crystal	space group	case	functional	remark	result
BaCaAs2	P-6m2	Si substituting for As, 1 in 16	GGA-PBEsol	doubtful: the moment doesn't fit the electron count, so bands are partly filled on this k-mesh	total magnetic moment per cell 0.889 μB; largest atomic spin magnetic moment 0.156 μB
stannite CZGSe	-	Re_{Cu} center, 1 of 8 replaced	DFT-LDA	doubtful	total magnetic moment per cell 0.385 μB; largest atomic spin magnetic moment 0.173 μB
B1 potassium hydride	-	Kᵢ⁰ center, calculated in a cell of 32 atoms	GGA-PBEsol	doubtful	total magnetic moment per cell 0.333 μB; largest atomic spin magnetic moment 0.003 μB
CuRhF₆	P3̄1c	Rh_{Cu}⁰ center, calculated in a cell of 48 atoms	r²SCAN+D3(BJ)-ATM	-	total magnetic moment per cell 10 μB; largest atomic spin magnetic moment 0.996 μB
Y3AlO6	R-3	neutral Al vacancy (site 1 of 2), 40-atom cell	PBEsol+SOC	-	total magnetic moment per cell 2.996 μB; largest atomic spin magnetic moment 0.242 μB; maximum absolute m_orb over all atomic sites 0.007 μB
germanium(IV) nitride	P31c	Re_{Ge} center (site 2 of 2), 1 of 12 replaced	r²SCAN	-	total magnetic moment per cell 1 μB
CsGaBr4	Pnma	neutral Br vacancy (site 1 of 3), 24-atom cell	DFT-LDA	-	total magnetic moment per cell 1 μB; largest atomic spin magnetic moment 0.613 μB
europium thiosilicate	P2₁/m	Si_{S}⁰ center (site 1 of 3), calculated in a cell of 28 atoms	GGA-PBEsol	-	total magnetic moment per cell 54 μB; largest atomic spin magnetic moment 6.752 μB
Sc₃In₂Ga₂N₇	R3m	Si_{N} center (site 3 of 7), 14.3% Si doping	DFT-LDA	doubtful	total magnetic moment per cell 0.000 μB; largest atomic spin magnetic moment 0.000 μB
YScIn₂N₄	P2/m	Ti_{Sc} center, 1 of 4 replaced	EV93	doubtful: the moment doesn't fit the electron count, so bands are partly filled on this k-mesh	total magnetic moment per cell 0.891 μB; largest atomic spin magnetic moment 0.576 μB
strontium hafnate	R3̄c	v_{Hf}⁰ center, calculated in a cell of 30 atoms	GGA-PBEsol	-	total magnetic moment per cell 4 μB
wurtzite gallium(III) phosphide	-	Ca_{Ga} center, 1 of 18 replaced	WC	doubtful	total magnetic moment per cell 0.256 μB; largest atomic spin magnetic moment 0.018 μB
Cd₃Zn₃S₄Te₂	P3m1	Sb_{Te} center (site 2 of 2), 1 of 8 replaced	r²SCAN	doubtful: the moment doesn't fit the electron count, so bands are partly filled on this k-mesh	total magnetic moment per cell 0.556 μB; largest atomic spin magnetic moment 0.141 μB
Heusler Co₂FeSi	-	Rh_{Fe} center, 1 of 8 replaced	GGA-PBEsol	doubtful	total magnetic moment per cell 37.96 μB
Bi2S3O12	C2/c	Ti substituting for Bi, 1 in 4	GGA-PBEsol	-	total magnetic moment per cell 1 μB
Na2HgBr4	Cmmm	neutral Hg-on-Na antisite, 28-atom cell	rMS-RPBEl	-	total magnetic moment per cell 1 μB; largest atomic spin magnetic moment 0.396 μB
Ba₅Nb₄O₁₅	P3̄m1	Re_{Nb} center (6-fold site), 1 of 4 replaced	r²SCAN	-	total magnetic moment per cell 2 μB
CsBC₂F₈	P2₁/m	O_{F} center (site 2 of 5), 1 of 16 replaced	WC	-	total magnetic moment per cell 1 μB; largest atomic spin magnetic moment 0.346 μB
stibnite antimony(III) sulfide	-	Ta_{Sb} center (5-fold site), 1 of 16 replaced	r²SCAN	doubtful: the moment doesn't fit the electron count, so bands are partly filled on this k-mesh	total magnetic moment per cell 0.889 μB; largest atomic spin magnetic moment 0.395 μB
zirconium tungstate	Pmn2₁	F_{O} center (site 4 of 6), 1 of 32 replaced	r²SCAN	-	total magnetic moment per cell 1 μB; largest atomic spin magnetic moment 0.366 μB
NpOSe	P4/nmm	neutral Np vacancy, 24-atom cell	r²SCAN	-	total magnetic moment per cell 17.9 μB; largest atomic spin magnetic moment 2.927 μB
Cs3GaF6	R-3	O substituting for F, 1 in 24	GGA-PBEsol	-	total magnetic moment per cell 1 μB; largest atomic spin magnetic moment 0.798 μB
indium vanadate-I	-	Hf_{In} center (site 2 of 2), 1 of 4 replaced	GGA-PBEsol	-	total magnetic moment per cell 1 μB; largest atomic spin magnetic moment 0.242 μB
trilayer nickelate La438	-	Cl_{Ni} center (site 2 of 2), 1 of 6 replaced	HSE	-	total magnetic moment per cell 3 μB; largest atomic spin magnetic moment 1.575 μB